Co monomer on Ru(0001) with a quarter of the first-layer atoms replaced by Bi by RPBE (remark: the same calculation in r2SCAN+rVV10 missed its lab check on metal adatoms; the adatom is metastable, as it's lower once it enters or rearranges the surface; the clean slab's structure differs between functionals; the added element's arrangement is assumed) → adsorption energy referenced to the isolated gas-phase atom (negative if bound) -3.149 eV
a single Mg adatom on Mo(100) by r2SCAN+rVV10 (remark: this method missed its lab check on metal adatoms; the slab's magnetism may be an artefact) → adsorption energy referenced to the isolated gas-phase atom (negative if bound) -2.449 eV
isolated W adatom on a pseudomorphic Mo monolayer on Ta(110) by DFT-PBEsol (remark: the same calculation in r2SCAN+rVV10 missed its lab check on metal adatoms; the added element's arrangement is assumed) → adsorption energy referenced to the isolated gas-phase atom (negative if bound) -7.172 eV
a single Al adatom on Cu(110) under 3% of biaxial tension by DFT-PBEsol (remark: the same calculation in r2SCAN+rVV10 missed its lab check on metal adatoms; the adatom is metastable, as it's lower once it enters or rearranges the surface) → adsorption energy referenced to the isolated gas-phase atom (negative if bound) -4.188 eV
Na monomer on Al(111) by r2SCAN+rVV10 (remark: this method missed its lab check on metal adatoms) → adsorption energy referenced to the isolated gas-phase atom (negative if bound) -1.576 eV